Calculated properties

## bare Cu<sub>2</sub>O (111) substrate, surface Cu atom (bonded to O; 2.8 Å below the adsorbate-free surface's top heavy atom) beside reacted Si2Cl6 (split into Cl4Si2 (on Cu and O) and 2 × Cl (on Cu)), θ = 0.81 nm⁻²
r2SCAN ΔSCF on r2SCAN+rVV10 geometries results
remark: its lab check passed, but had no case like this; another termination may be more stable; the surface is metastable, as it has a lower form; other products may be lower; less sure, as electrons probably drifted into a level that the hole pulls down; less sure for a transition metal in a compound
Cu 2p3/2 binding energy shift relative to the substrate peak: -0.09 eV
final-state component of the Cu 2p3/2 CLS (referenced to the substrate line): 0.16 eV